Simulation summary

HfAgGa (Amm2); r2SCAN+SOC; formation energy from the elements: -0.26 eV atom⁻¹
Ni₂CoIrSi₂ (P4mm, No. 99); DFT-HSE06 (remark: doubtful: the run may have ended in a false, metastable or unconverged electronic or spin state); lowest optical phonon frequency at Γ (imaginary shown as negative): -491.7 cm^-1
Al₅Ga₂P₄Sb₃ (R3m, No. 160), biaxial ε∥ = +4.5%, (112̄0) plane; DFT (LDA); E_strain: 41.12 meV per atom; direction-averaged in-plane stress σip (positive for tension): 5.993 GPa
ordered Sc₀.₅In₀.₅N (P3̄m1, No. 164); DFT-r2SCAN; θD from elastic constants: 641.1 K
AlRhRuNb (I4̄m2, No. 119); DFT-PBEsol; compression modulus: 237 GPa
Al₂ScN₃ (I4̄m2, No. 119); WC; lowest optical phonon frequency at Γ (imaginary shown as negative): 205.8 cm^-1
Mo₂VP₃ (R32, No. 155); DFT-r2SCAN; electronic density of states near the Fermi level (within about 0.4 eV): 0.504 states/eV per atom; excess enthalpy over a mechanical mixture of P6̄m2 MoP and P6̄m2 VP: -6.345 meV per atom
YLu3Sb2S2 (Cm); DFT-PBEsol; compression modulus: 82 GPa
CdAg₂SiSeTe₃ (Cm, No. 8), biaxial ε∥ = -2.4%, (100) plane; DFT-r2SCAN; lowest optical phonon frequency at Γ (imaginary shown as negative): 22.46 cm^-1
2H-WTe2 (P63/mmc), +0.8% biaxial strain in the (0001) plane; DFT (LDA) (remark: without LO-TO splitting); maximum zone-center phonon frequency (no LO-TO splitting): 245 cm^-1
CsRbLa2O4 (P-6m2), +3% biaxial strain in the (0001) plane, other dimensions held; r2SCAN+D3(BJ); E_strain: 23.16 meV per atom; direction-averaged in-plane stress σip (positive for tension): 5.771 GPa
MgCsSb (P4/nmm, No. 129); DFT-PBEsol; compression modulus: 20 GPa
InTi₂C (P6₃/mmc, No. 194), biaxial ε∥ = +2.4%, (101̄0) plane; DFT-PBEsol; electronic density of states near the Fermi level (within about 0.2 eV): 0.321 states/eV per atom; E_strain: 15.67 meV per atom; direction-averaged in-plane stress σip (positive for tension): 6.790 GPa
AlCu₇ (P6̄m2, No. 187); DFT-r2SCAN; phonon-induced electrical resistivity parallel to the basal plane at 300 K: 4.072 μΩ·cm; c-axis electron-phonon resistivity at 300 K: 3.040 μΩ·cm; EPC constant λ: 0.185; mean free path le of conduction electrons at 300 K: 25.90 nm
Sr₄Po₃S (Pm3̄m, No. 221); DFT-PBEsol; average volume per atom: 35.9 Å3/atom
pyrite-type GeN2 (Pa-3), at 20 GPa; AM05; ⟨ε∞⟩: 6.628; orientationally averaged refractive index in the long-wavelength limit: 2.574; birefringence (ne − no): 0.000